{"compound": "Lu2Pt2In", "space_group": "P4/mbm, tetragonal", "method": "rMS-RPBEl", "remark": "doubtful", "density of states N(E) averaged over approximately EF ± 0.2 eV [states/eV per atom]": 0.464}
{"compound": "Mg2In3", "space_group": "R-3m, rhombohedral", "system": "(11-20)-plane biaxial strain: -4.5%, cell clamped out of plane", "method": "r2SCAN meta-GGA", "density of states N(E) averaged over approximately EF ± 0.2 eV [states/eV per atom]": 0.304, "total energy per atom referenced to zero strain [meV per atom]": 38.55, "mean in-plane stress (negative in compression) [GPa]": -6.411}
{"compound": "Hf7Te", "space_group": "Fm-3m, cubic", "method": "MS2", "density of states N(E) averaged over approximately EF ± 0.2 eV [states/eV per atom]": 1.180}
{"compound": "AgI4", "space_group": "C2/m, monoclinic", "method": "r2SCAN+D3(BJ)", "remark": "doubtful: the average over energy may be far from the value at the Fermi level itself, and can even change the other way", "density of states N(E) averaged over approximately EF ± 0.2 eV [states/eV per atom]": 0.475}
{"compound": "Sc4In3Te", "space_group": "Cmmm, orthorhombic", "system": "at the lattice parameters of Sc4Bi3Te", "method": "r2SCAN meta-GGA", "density of states N(E) averaged over approximately EF ± 0.2 eV [states/eV per atom]": 0.809}
{"compound": "Nb5AlC2", "space_group": "P-6m2, hexagonal", "method": "HSE06 hybrid DFT", "density of states N(E) averaged over approximately EF ± 0.2 eV [states/eV per atom]": 0.404}
{"compound": "La3SnO2", "space_group": "I4/mmm", "method": "r2SCAN meta-GGA", "density of states N(E) averaged over approximately EF ± 0.2 eV [states/eV per atom]": 0.359}
{"compound": "AlB2-type niobium diboride", "method": "TPSS", "density of states N(E) averaged over approximately EF ± 0.2 eV [states/eV per atom]": 0.341, "⟨vF⟩ [10⁵ m/s]": 8.163}
{"compound": "VGaO2", "space_group": "R-3m, rhombohedral", "method": "r2SCAN meta-GGA", "density of states N(E) averaged over approximately EF ± 0.2 eV [states/eV per atom]": 0.650, "⟨vF⟩ [10⁵ m/s]": 3.039}
{"compound": "Fe2CoPt2Ni", "space_group": "P4mm, tetragonal", "method": "DFT-LDA", "density of states N(E) averaged over approximately EF ± 0.2 eV [states/eV per atom]": 1.106, "near-EF spin polarization [%]": -66.65, "largest on-site spin moment [μB]": 2.836}
{"compound": "Nb2MoAu2", "space_group": "I4/mmm, tetragonal", "method": "DFT-LDA", "density of states N(E) averaged over approximately EF ± 0.2 eV [states/eV per atom]": 0.561}
{"compound": "MoIr3Al2", "space_group": "P4/mmm, tetragonal", "method": "HSEsol", "density of states N(E) averaged over approximately EF ± 0.2 eV [states/eV per atom]": 0.130}
{"compound": "TiAl2", "space_group": "Cmmm, orthorhombic", "system": "under +2.25% shear between [001] and [010]", "method": "GGA-PBEsol", "density of states N(E) averaged over approximately EF ± 0.2 eV [states/eV per atom]": 0.447, "total energy per atom referenced to zero strain [meV per atom]": 2.549, "tangential stress [GPa]": 2.343}
{"compound": "cubic SrTaO3", "system": "ε_biax = +1.5% in the (110) plane", "method": "AM05", "density of states N(E) averaged over approximately EF ± 0.2 eV [states/eV per atom]": 0.230, "total energy per atom referenced to zero strain [meV per atom]": 4.881, "mean in-plane stress (negative in compression) [GPa]": 4.192}
{"compound": "NbCoSi", "space_group": "P-62m", "method": "OFR2", "density of states N(E) averaged over approximately EF ± 0.2 eV [states/eV per atom]": 0.445}
{"compound": "Ta3Cr2Mo4", "space_group": "P-3m1, trigonal", "method": "optB88-vdW", "density of states N(E) averaged over approximately EF ± 0.2 eV [states/eV per atom]": 0.618}
{"compound": "V3GaN", "space_group": "Cmcm", "method": "DFT-LDA", "density of states N(E) averaged over approximately EF ± 0.2 eV [states/eV per atom]": 0.825}
{"compound": "Nb2Ga3", "space_group": "Cmcm", "system": "on the lattice of Hf2Ga3", "method": "r2SCAN meta-GGA", "density of states N(E) averaged over approximately EF ± 0.2 eV [states/eV per atom]": 0.550}
{"compound": "BaLi2Si", "space_group": "P63/mmc", "method": "HSEsol", "density of states N(E) averaged over approximately EF ± 0.2 eV [states/eV per atom]": 0.137}
{"compound": "In4AuSb5", "space_group": "R-3m, rhombohedral", "system": "at the lattice parameters of In4GaSb5", "method": "r2SCAN meta-GGA", "remark": "doubtful", "density of states N(E) averaged over approximately EF ± 0.2 eV [states/eV per atom]": 0.505}
{"compound": "gamma-MoC", "space_group": "P-6m2", "system": "-1% uniaxial strain along [1-100]", "method": "BEEF-vdW", "density of states N(E) averaged over approximately EF ± 0.2 eV [states/eV per atom]": 0.217, "⟨vF⟩ [10⁵ m/s]": 5.487, "total energy per atom referenced to zero strain [meV per atom]": 1.896, "uniaxial tensile stress (negative in compression) [GPa]": -5.679}
{"compound": "ZrNb2Si3Ge3", "space_group": "C2, monoclinic", "method": "AM05", "density of states N(E) averaged over approximately EF ± 0.2 eV [states/eV per atom]": 0.240}
{"compound": "BaY2N2", "space_group": "I4/mmm, tetragonal", "system": "at the lattice parameters of BaY2O2", "method": "v2-sregTM", "density of states N(E) averaged over approximately EF ± 0.2 eV [states/eV per atom]": 1.123}
{"compound": "FeCo2Ni", "space_group": "I-4m2, tetragonal", "system": "ε_biax = -0.8% in the (001) plane", "method": "GGA-PBEsol", "density of states N(E) averaged over approximately EF ± 0.2 eV [states/eV per atom]": 0.856, "⟨vF⟩ [10⁵ m/s]": 3.179, "near-EF spin polarization [%]": -54.80, "largest on-site spin moment [μB]": 2.541, "magnetocrystalline anisotropy energy E_MCA (positive favors an easy axis) [meV per atom]": 0.044, "magneto-crystalline anisotropy energy (MAE) per volume (positive values favour an easy axis) [MJ/m³]": 0.673}